Computed values

Task: estimate the GGA-PBE result for Al4B2P5N (space group P1).
Answer: average distance between each B atom and its closest neighbour 1.771 Å